Computed values

At the DFT (r2SCAN) level, Ca2ZrTiSi2O10 in P-1 shows a frequency of the most intense IR-active phonon of 475 cm-1, an intensity of the strongest IR band of 2452 km/mol, an IR intensity summed over all modes of 18996 km/mol and a frequency of the highest polar LO mode of 1029 cm-1.
According to r²SCAN+U and HSE06, BaNi3V2O8(OH)2 in R-3m has a frequency of the most intense IR-active phonon of 3252 cm-1, an intensity of the strongest IR band of 7016 km/mol, an IR intensity summed over all modes of 17927 km/mol and a frequency of the highest polar LO mode of 3321 cm-1.
At the r²SCAN+rVV10 and r²SCAN level, MgCd<sub>2</sub>ZnSe<sub>4</sub> in I-4 shows a frequency of the most intense IR-active phonon of 283 cm-1, an intensity of the strongest IR band of 410 km/mol, an IR intensity summed over all modes of 1528 km/mol and a frequency of the highest polar LO mode of 313 cm-1.
According to r²SCAN+U and HSE06, Na<sub>2</sub>CrF<sub>4</sub> in P2<sub>1</sub>/c has a frequency of the most intense IR-active phonon of 448 cm-1, an intensity of the strongest IR band of 282 km/mol, an IR intensity summed over all modes of 1224 km/mol and a frequency of the highest polar LO mode of 554 cm-1.
At the r²SCAN+rVV10 and r²SCAN level, NbTeS4 in P-1 shows a frequency of the most intense IR-active phonon of 231 cm-1, an intensity of the strongest IR band of 386 km/mol, an IR intensity summed over all modes of 1007 km/mol and a frequency of the highest polar LO mode of 543 cm-1.
According to r²SCAN+rVV10 and r²SCAN, TlTeF<sub>5</sub> in Pnma has a frequency of the most intense IR-active phonon of 417 cm-1, an intensity of the strongest IR band of 464 km/mol, an IR intensity summed over all modes of 2024 km/mol and a frequency of the highest polar LO mode of 598 cm-1.
According to r²SCAN+rVV10 and r²SCAN, Sn<sub>2</sub>Se<sub>3</sub>S in P-1 has a frequency of the most intense IR-active phonon of 156 cm-1, an intensity of the strongest IR band of 509 km/mol, an IR intensity summed over all modes of 1755 km/mol and a frequency of the highest polar LO mode of 304 cm-1.
According to r²SCAN+rVV10 and r²SCAN, KAs<sub>4</sub>O<sub>6</sub>I in P6/mmm has a frequency of the most intense IR-active phonon of 560 cm-1, an intensity of the strongest IR band of 6337 km/mol, an IR intensity summed over all modes of 8500 km/mol and a frequency of the highest polar LO mode of 699 cm-1.
According to DFT (r2SCAN), strontium nitrate in Fdd2 has a frequency of the most intense IR-active phonon of 1364 cm-1, an intensity of the strongest IR band of 1670 km/mol, an IR intensity summed over all modes of 4644 km/mol and a frequency of the highest polar LO mode of 1546 cm-1.
At the DFT (r2SCAN) level, BaTa<sub>2</sub>N<sub>4</sub> in Cc shows a frequency of the most intense IR-active phonon of 723 cm-1, an intensity of the strongest IR band of 2334 km/mol, an IR intensity summed over all modes of 11068 km/mol and a frequency of the highest polar LO mode of 972 cm-1.
According to r²SCAN+rVV10 and r²SCAN, Mg<sub>2</sub>HgCdSe<sub>4</sub> in I-42m has a frequency of the most intense IR-active phonon of 283 cm-1, an intensity of the strongest IR band of 689 km/mol, an IR intensity summed over all modes of 1808 km/mol and a frequency of the highest polar LO mode of 317 cm-1.
According to r²SCAN+rVV10 and r²SCAN, ZnGa2Te3S in P1 has a frequency of the most intense IR-active phonon of 317 cm-1, an intensity of the strongest IR band of 456 km/mol, an IR intensity summed over all modes of 1591 km/mol and a frequency of the highest polar LO mode of 340 cm-1.